corundum (Al2O3), C_{O}–Zn_{Al} complex, charge -1, spin 1, about C1 symmetry, nucleus: O with 3 Al at 1.82 to 1.93 Å and 1 Zn at 1.96 Å, 2.88 Å from the atom with the most spin; HSE06; ¹⁷O A-tensor eigenvalue of smallest magnitude -11.3 MHz; intermediate-magnitude principal value of the ¹⁷O hyperfine tensor -11.6 MHz; ¹⁷O A-tensor eigenvalue of largest magnitude -20.3 MHz; core spin-polarisation contribution to A_iso(¹⁷O) 2.14 MHz
hafnon (HfSiO4), Fe_{Hf} center, charge 0, spin 3, about C1 symmetry, nucleus: O with 1 Si at 1.62 Å, 1 Hf at 2.10 Å and 1 Fe at 2.12 Å, 2.12 Å from the atom with the most spin, mean of 2 alike; HSE06 (remark: the ground state is unsure); ¹⁷O A-tensor eigenvalue of smallest magnitude -4.64 MHz; intermediate-magnitude principal value of the ¹⁷O hyperfine tensor -5.71 MHz; ¹⁷O A-tensor eigenvalue of largest magnitude -14.1 MHz; core spin-polarisation contribution to A_iso(¹⁷O) 2.26 MHz
monoclinic ZrO2 in P21/c, Si on Zr's site next to a vacancy of O, charge +1, spin 1/2, on the O site with 3 Zr at a mean 2.09 Å, about C1 symmetry, nucleus: O with 4 Zr at 2.16 to 2.35 Å, 5.96 Å from the atom with the most spin; HSE06 (remark: this charge is never the stable one); ¹⁷O A-tensor eigenvalue of smallest magnitude -16.9 MHz; intermediate-magnitude principal value of the ¹⁷O hyperfine tensor -17.0 MHz; ¹⁷O A-tensor eigenvalue of largest magnitude -20.8 MHz; core spin-polarisation contribution to A_iso(¹⁷O) 0.60 MHz
zircon (ZrSiO4), N_{O}–v_{O} complex, charge +2, spin 1/2, about Cs symmetry, nucleus: O with 1 Si at 1.63 Å and 2 Zr at 2.15 to 2.21 Å, 2.97 Å from the atom with the most spin, mean of 2 alike; HSE06; ¹⁷O A-tensor eigenvalue of smallest magnitude -0.22 MHz; intermediate-magnitude principal value of the ¹⁷O hyperfine tensor -0.31 MHz; ¹⁷O A-tensor eigenvalue of largest magnitude -3.79 MHz; core spin-polarisation contribution to A_iso(¹⁷O) 0.70 MHz
cubic Y2O3 in #206, Al_{Y}–Zr_{Y} complex, charge 0, spin 1/2, on the Y site with 6 O at a mean 2.28 Å and the Y site with 6 O at a mean 2.28 Å, about C1 symmetry, nucleus: O with 1 Al at 1.83 Å and 3 Y at 2.40 to 2.46 Å, 2.42 Å from the atom with the most spin; HSE06; ¹⁷O A-tensor eigenvalue of smallest magnitude -19.1 MHz; intermediate-magnitude principal value of the ¹⁷O hyperfine tensor -19.6 MHz; ¹⁷O A-tensor eigenvalue of largest magnitude -24.9 MHz; core spin-polarisation contribution to A_iso(¹⁷O) 0.63 MHz
alpha-quartz GeO2, N_{O}–H_{i} complex, charge +1, spin 1/2, about C1 symmetry, nucleus: O with 2 Ge at 1.74 to 1.75 Å, 3.16 Å from the atom with the most spin; HSE06; ¹⁷O A-tensor eigenvalue of smallest magnitude 0.89 MHz; intermediate-magnitude principal value of the ¹⁷O hyperfine tensor 0.93 MHz; ¹⁷O A-tensor eigenvalue of largest magnitude -6.13 MHz; core spin-polarisation contribution to A_iso(¹⁷O) 1.73 MHz
bixbyite In2O3, N_{O}–Sn_{In} complex, charge +1, spin 1/2, on the In site with 6 O at a mean 2.18 Å, about C1 symmetry, nucleus: O with 4 In at 2.10 to 2.24 Å, 2.92 Å from the atom with the most spin; HSE06; ¹⁷O A-tensor eigenvalue of smallest magnitude 0.62 MHz; intermediate-magnitude principal value of the ¹⁷O hyperfine tensor 1.32 MHz; ¹⁷O A-tensor eigenvalue of largest magnitude -18.7 MHz; core spin-polarisation contribution to A_iso(¹⁷O) 5.19 MHz
magnesium oxide (MgO) in #225, Al_{Mg}–N_{O} complex, charge +1, spin 1/2, about C2v symmetry, nucleus: O with 6 Mg at 2.09 to 2.11 Å, 3.06 Å from the atom with the most spin, mean of 4 alike; HSE06; ¹⁷O A-tensor eigenvalue of smallest magnitude 0.95 MHz; intermediate-magnitude principal value of the ¹⁷O hyperfine tensor 0.97 MHz; ¹⁷O A-tensor eigenvalue of largest magnitude -2.86 MHz; core spin-polarisation contribution to A_iso(¹⁷O) 0.80 MHz
B4 ZnO, Ag_{Zn}–v_{Zn} complex, charge 0, spin 1/2, about Cs symmetry, nucleus: O with 4 Zn at 1.97 to 1.98 Å, 2.98 Å from the atom with the most spin, mean of 2 alike; HSE06; ¹⁷O A-tensor eigenvalue of smallest magnitude 1.35 MHz; intermediate-magnitude principal value of the ¹⁷O hyperfine tensor 1.44 MHz; ¹⁷O A-tensor eigenvalue of largest magnitude -14.8 MHz; core spin-polarisation contribution to A_iso(¹⁷O) 4.42 MHz
4H-SiC in #186, Ga_{Si}–O_{i} complex, 4H polytype, charge 0, spin 1/2, on the quasi-cubic site of Si, about Cs symmetry, nucleus: O with 1 C at 1.35 Å, 1 Si at 1.65 Å and 1 Ga at 2.01 Å, part of the defect, 1.35 Å from the atom with the most spin; HSE06; ¹⁷O A-tensor eigenvalue of smallest magnitude -10.2 MHz; intermediate-magnitude principal value of the ¹⁷O hyperfine tensor -11.6 MHz; ¹⁷O A-tensor eigenvalue of largest magnitude -63.6 MHz; core spin-polarisation contribution to A_iso(¹⁷O) 12.5 MHz
monoclinic HfO2 in #14, In_{Hf}–Sn_{Hf} complex, charge 0, spin 1/2, about C1 symmetry, nucleus: O with 2 Hf at 2.14 to 2.22 Å and 1 In at 2.22 Å, with the most spin; HSE06 (remark: a lower, rearranged state exists); ¹⁷O A-tensor eigenvalue of smallest magnitude 77.0 MHz; intermediate-magnitude principal value of the ¹⁷O hyperfine tensor 78.2 MHz; ¹⁷O A-tensor eigenvalue of largest magnitude -294 MHz; core spin-polarisation contribution to A_iso(¹⁷O) 105 MHz
β-Ga2O3 in C2/m, Mg on Ga's site next to interstitial Ga, charge +1, spin 1/2, on the Ga site with 6 O at a mean 2.00 Å, about C1 symmetry, nucleus: O with 3 Ga at 1.85 to 1.97 Å, 2.94 Å from the atom with the most spin; HSE06 (remark: this charge is never the stable one); ¹⁷O A-tensor eigenvalue of smallest magnitude -73.0 MHz; intermediate-magnitude principal value of the ¹⁷O hyperfine tensor -73.2 MHz; ¹⁷O A-tensor eigenvalue of largest magnitude -111 MHz; core spin-polarisation contribution to A_iso(¹⁷O) 9.05 MHz